With PBEsol ΔSCF on r²SCAN geometries, we obtain for F on O's site next to Sr on Hf's site in HfZrO4 [Pc] (polar orthorhombic phase, Hf and Zr in alternate (001) planes, charge -1, on the O site with 2 Hf at 2.04 to 2.13 Å and 1 Zr at 2.17 Å, atom: Sr with 1 F at 2.26 Å and 7 O at 2.31 to 3.08 Å, part of the defect) (remark: such values missed their lab check, which had only other elements) a core-level Sr 3d binding-energy shift (relative to Sr on Hf's site at charge -2) of 0.41 eV.